Computed values

Crystal	Case	Method	Remark	Result
substrate-free HfO2 film 8 cation layers thick, cut parallel to the (112) plane of the tetragonal P42/nmc crystal	1 O replaced with 1 NH per face per 36 Å² surface unit cell, indices based on a 3.6 × 3.6 × 5.2 Å unit cell	HSE06 on r²SCAN+rVV10 geometries	not checked against measurements; it may have no barrier to the lower form; sensitive to the arrangement of H; only metastable; the k-mesh can miss a band edge	electron affinity measured from the bulk E_C to the mean of the two surface vacuum levels 0.92 eV
SiH3Cl_ad on the Si-terminated (112) facet of tetragonal WSi2 in the presence of 14.5 preadsorbed silicon atoms per nm²	supercell area of 1.24 nm²	rev-vdW-DF2	this method missed its lab check on clean surfaces; the surface itself rearranges; the layer rearranges into a lower form than its reference; an adsorbed state may be short-lived; the search may have missed a lower arrangement of the layer	adsorption energy E_ads (negative = bound) -0.57 eV; adsorption energy penalty vs. the clean surface (positive = weaker binding) -0.23 eV
amorphous gallium zinc oxide with an atomic Ga:Zn ratio of 1:5	Zn atom (bonded to 4 O and 1 H; to 4 O without the defect; 1.95 Å from the defect) at an O vacancy with one H 2.6 Å away (charge -1; as H on metal; the missing O was bonded to 1 Ga and 2 Zn; the metals nearest to the vacant site are Zn at 1.4 Å, Zn at 1.5 Å, Zn at 1.8 Å, Ga at 2.5 Å and Zn at 2.9 Å)	LAK on r²SCAN geometries	such values missed their lab check; a learned potential made the glass; it may ionize in a larger cell; metals trap two of the electrons, and in HSE06 such forms are almost never as stable as charge +1	⁶⁷Zn quadrupolar coupling constant C_Q 16.1 MHz
WSe2, 5 layers, AbA-BcB-CbC-AcA-CbC stacked	stacking order: bottom → top, anions: uppercase	rev-vdW-DF2	not checked against measurements; sensitive to the choice of valence shells	binding energy per pair of adjacent layers 22.63 meV/Å^2